First-principles data

* Mg2SiO4 in P-3m1, Zr substituting for Mg (site 1 of 2), 1 in 8: MACE-MPA-0 (machine-learned potential) substitution energy 1.22 eV
* delafossite YCuO2 in R-3m, Hg substituting for Cu, 1 in 7: r²SCAN+rVV10 substitution energy 1.63 eV